{"formula": "Ag4Sn(110)", "sg": "I4/m", "case": "film thickness 13.8 Å", "xc": "DFT (r2SCAN)", "specific surface energy [J/m²]": 0.96}
{"formula": "BaPd2Ga", "sg": "R-3m", "xc": "hybrid DFT (HSE06)", "theoretical electronic band gap [eV]": 0.00}
{"formula": "Cs2TeCl4I2", "sg": "I4/m", "case": "neutral Te on the I site, 36-atom host supercell, chemical potentials taken from the elemental phases", "xc": "r2SCAN+rVV10", "energy of formation [eV]": 2.19}
{"formula": "Sc2Co3Ga", "sg": "R-3m", "case": "neutral O in an interstitial position, 24-atom host supercell, chemical potentials taken from the elemental phases", "xc": "DFT (PBEsol)", "energy of formation [eV]": -2.73}
{"formula": "HfZr3NbN5", "sg": "Imm2", "case": "(010) surface, 4.5 Å film", "xc": "DFT (LDA)", "density of states within about 0.2 eV of the Fermi energy [states/eV per atom]": 0.503}
{"formula": "Ga3Al2BAs6", "sg": "P3m1", "xc": "M06-HF", "theoretical maximum gap around the Fermi energy [eV]": 5.228, "theoretical energy gap between occupied and unoccupied states [eV]": 5.228}
{"formula": "IrMoO5", "sg": "Amm2", "case": "Nb substitutional on Mo, sublattice concentration 1/4", "xc": "DFT (r2SCAN)", "remark": "doubtful: the average over energy may be far from the value at the Fermi level itself, and can even change the other way", "density of states within about 0.4 eV of the Fermi energy [states/eV per atom]": 0.255}
{"formula": "CaSiN2 (calcium silicon nitride)", "sg": "I-42d", "case": "(110) surface, film thickness 3.7 Å", "xc": "DFT (r2SCAN)", "ionization potential (IP) [eV]": 4.34}